When the (10-12) surface plane of SrAgP (space group P63/mmc, No. 194) is calculated with RPBE, the DFT-RPBE adsorption energy E_ads of C is 4.32 eV.

We ran r2SCAN+rVV10 on the (101) surface plane of SrZnBi2 (space group I4/mmm, No. 139) and found that its specific surface energy is 0.57 J/m2.